Ga$_{6}$Hf$_{5}$ (space group Cmmm) / r²SCAN / ρ 10.94 g/cc / mean nearest-neighbor separation 2.581 angstrom / a 3.825 angstrom / length of lattice vector b 27.37 angstrom / length of lattice vector c 3.802 angstrom / average distance from the Hf site to its first coordination shell 3.129 angstrom
CrPS$_{3}$ (space group C2/m) / rev-vdW-DF2 / ρ 3.216 g/cc / mean nearest-neighbor separation 2.173 angstrom / a 5.914 angstrom / length of lattice vector b 10.22 angstrom / length of lattice vector c 6.429 angstrom / interaxial angle β in the conventional cell 107.9 deg
PbCa$_{4}$SeI$_{2}$ (space group P2/m) / r²SCAN / ρ 4.326 g/cc / mean nearest-neighbor separation 3.118 angstrom / a 7.781 angstrom / length of lattice vector b 4.566 angstrom / length of lattice vector c 8.005 angstrom / interaxial angle β in the conventional cell 109.1 deg
VCs$_{2}$F$_{2}$I$_{4}$ (space group I4/mmm) / r²SCAN / ρ 3.907 g/cc / mean nearest-neighbor separation 2.703 angstrom / a 8.359 angstrom / length of lattice vector c 10.49 angstrom / mean distance d$_{avg}$ of the 2 nearest atoms from the V site 1.767 angstrom
Al$_{12}$Mn (space group Im$\bar{3}$), (001) plane strained biaxially by +0.75% / r²SCAN / ρ 3.062 g/cc / mean nearest-neighbor separation 2.649 angstrom / shortest bond length from Mn to its first coordination sphere 2.642 angstrom / distance from Mn to its farthest first-shell neighbor 2.653 angstrom / perpendicular strain ε$_{⊥}$ along the (001) normal -0.396 %
CuAg (space group P4/mmm) / PBEsol / ρ 10.12 g/cc / mean nearest-neighbor separation 2.691 angstrom / a 2.748 angstrom / length of lattice vector c 3.725 angstrom / mean distance d$_{avg}$ of the 12 nearest atoms from the Ag site 2.710 angstrom; vs experiment: CuAg (amorphous): density 9.75 g/cm³ (metallic glass)
SnGe$_{3}$C$_{6}$ (space group R3m) / r²SCAN / ρ 5.681 g/cc / mean nearest-neighbor separation 1.826 angstrom / a 2.946 angstrom / length of lattice vector c 47.67 angstrom / mean distance d$_{avg}$ of the 4 nearest atoms from the C site 1.804 angstrom
C$_{7}$H$_{5}$As (space group Pc) / HSE06+D3 / ρ 1.615 g/cc / mean nearest-neighbor separation 1.172 angstrom / a 4.089 angstrom / length of lattice vector b 5.777 angstrom / length of lattice vector c 14.38 angstrom / interaxial angle β in the conventional cell 96.64 deg